transition-state theory on rev-vdW-DF2//r²SCAN+rVV10 run on TiN(100) (clean surface), reaction MoCl5 → MoCl4* + Cl* at a full inhibitor layer of butanethiol (bound by BuSH → C4H9S* + ½ H2; 5.6 per nm²), less one molecule per cell,, 1.78 nm² surface unit cell, gas-phase pressure of 10 Pa (remark: not checked against measurements; from a constrained structure, not a true saddle; other bonds change too; the adsorbed precursor is ionized, so this holds only at about one per cell; the inhibitors move aside, over an unknown barrier; the reference layer relaxed to a lower form; the top may be a constrained point on the way into the layer; with estimated vibrations) finished: lg(r_net / s⁻¹) per site, competing pathways excluded, T = 250 °C = -7.4, lg(r_net / s⁻¹) per site, competing pathways excluded, T = 400 °C = -6.0, lg(r_net / s⁻¹) per site, competing pathways excluded, T = 550 °C = -5.0
transition-state theory on r²SCAN+rVV10 run on α-cristobalite SiO2(101) (Si-H coverage 4.9 nm⁻²), reaction Si-H* + MoCl5 → Si-Cl* + MoHCl4, 1.63 nm² surface unit cell, gas-phase pressure of 10 Pa (remark: this method missed its lab check on sticking probabilities) finished: lg(r_net / s⁻¹) per site, competing pathways excluded, T = 150 °C = -5.8, lg(r_net / s⁻¹) per site, competing pathways excluded, T = 250 °C = -4.9, lg(r_net / s⁻¹) per site, competing pathways excluded, T = 350 °C = -4.2, lg(r_net / s⁻¹) per site, competing pathways excluded, T = 450 °C = -3.7
transition-state theory on rev-vdW-DF2//r²SCAN+rVV10 run on a-Al2O3 with a surface OH coverage of 7.2 per nm², reaction O-[C4H12NSi]* + Mo(NMe2)4 → O-Mo(NMe2)3* + [C4H12NSi]NMe2 (Mo(NMe2)4 = tetrakis(dimethylamido)molybdenum) at a full inhibitor layer of bis(dimethylamino)dimethylsilane (bound by SiMe2(NMe2)2 + H* → SiC4H12N* + C2H7N; 1.8 per nm²), 1.11 nm² surface unit cell, gas-phase pressure of 10 Pa (remark: not checked against measurements; an unconfirmed saddle; its electronic state is in doubt; one patch of a glass that a learned potential made; the slab has a lower form; with estimated vibrations) finished: lg(r_net / s⁻¹) per site, competing pathways excluded, T = 150 °C = -32.2, lg(r_net / s⁻¹) per site, competing pathways excluded, T = 250 °C = -27.1, lg(r_net / s⁻¹) per site, competing pathways excluded, T = 350 °C = -23.6
transition-state theory on r²SCAN+rVV10 run on clean (110) facet of W, reaction HfCp(NMe2)3 → C11H22HfN3* + H* (by C-H scission; HfCp(NMe2)3 = (cyclopentadienyl)tris(dimethylamido)hafnium) at a full inhibitor layer of (dimethylamino)trimethylsilane (bound by SiMe3(NMe2) → SiC5H14N* + ½ H2; 2.0 per nm²), less one molecule per cell,, 1.48 nm² surface unit cell, gas-phase pressure of 10 Pa (remark: not checked against measurements; an unconfirmed saddle; with estimated vibrations) finished: lg(r_net / s⁻¹) per site, competing pathways excluded, T = 150 °C = 3.9, lg(r_net / s⁻¹) per site, competing pathways excluded, T = 250 °C = 4.1, lg(r_net / s⁻¹) per site, competing pathways excluded, T = 350 °C = 4.0
transition-state theory on optB88-vdW//r²SCAN+rVV10 run on hydroxylated monoclinic ZrO2(-111), with 4.5 bridging OH per nm², reaction O-[C4H12NSi]* + MoO2Cl2 → O-MoOCl2(O[C4H12NSi])* at a full inhibitor layer of bis(dimethylamino)dimethylsilane (bound by SiMe2(NMe2)2 + H* → SiC4H12N* + C2H7N; 2.3 per nm²), 1.33 nm² cell, gas at 10 Pa (remark: not checked against measurements; from a constrained structure, not a true saddle; the product can fall back, so it assumes a further step that takes 1 s; the reference layer relaxed to a lower form; the top may be a constrained point on the way into the layer; with estimated vibrations) finished: lg(r_net / s⁻¹) per site, competing pathways excluded, T = 250 °C = -17.1, lg(r_net / s⁻¹) per site, competing pathways excluded, T = 400 °C = -16.3, lg(r_net / s⁻¹) per site, competing pathways excluded, T = 550 °C = -16.0
transition-state theory on optB88-vdW//r²SCAN+rVV10 run on bare Ru(0001), reaction HfCp(NMe2)3 → C11H22HfN3* + H* (by C-H scission; HfCp(NMe2)3 = (cyclopentadienyl)tris(dimethylamido)hafnium) at a full inhibitor layer of benzaldehyde (bound by benzaldehyde → C7H5O* + ½ H2; 2.5 per nm²), 1.57 nm² cell, gas at 10 Pa (remark: not checked against measurements; a product has no bond to the surface, and might desorb; assumes that the H is carried off; with estimated vibrations) finished: lg(r_net / s⁻¹) per site, competing pathways excluded, T = 150 °C = -7.3, lg(r_net / s⁻¹) per site, competing pathways excluded, T = 250 °C = -7.2, lg(r_net / s⁻¹) per site, competing pathways excluded, T = 350 °C = -7.2
transition-state theory on r²SCAN+rVV10 run on amorphous Si3N4 with 4.3 NH2 and 4.3 NH per nm², reaction [C6H4N3]* + Ru(EtCp)2 → EtCp* + [C6H4N3]Ru(EtCp) (Ru(EtCp)2 = bis(ethylcyclopentadienyl)ruthenium) at a full inhibitor layer of benzotriazole (bound by benzotriazole + NH2* → C6H4N3* + NH3; 3.4 per nm²), less one molecule per cell,, 1.16 nm² cell, gas at 10 Pa (remark: not checked against measurements; from a constrained structure, not a true saddle; its edge-sharing tetrahedra may be unusually reactive; one patch of a glass that a learned potential made; the final products' energy is unknown; the slab has a lower form; with estimated vibrations) finished: lg(r_net / s⁻¹) per site, competing pathways excluded, T = 150 °C = -53.7, lg(r_net / s⁻¹) per site, competing pathways excluded, T = 250 °C = -43.7, lg(r_net / s⁻¹) per site, competing pathways excluded, T = 350 °C = -36.9
transition-state theory on rev-vdW-DF2//r²SCAN+rVV10 run on Si(100)-(2×1):Cl with one Cl per dimer atom, reaction Cl* + aniline → NHPh* + HCl, 1.18 nm² surface unit cell, gas-phase pressure of 10 Pa (remark: this method missed its lab check on sticking probabilities; the saddle may be that of another motion) finished: lg(r_net / s⁻¹) per site, competing pathways excluded, T = 150 °C = -6.8, lg(r_net / s⁻¹) per site, competing pathways excluded, T = 250 °C = -5.7, lg(r_net / s⁻¹) per site, competing pathways excluded, T = 350 °C = -5.0, lg(r_net / s⁻¹) per site, competing pathways excluded, T = 450 °C = -4.4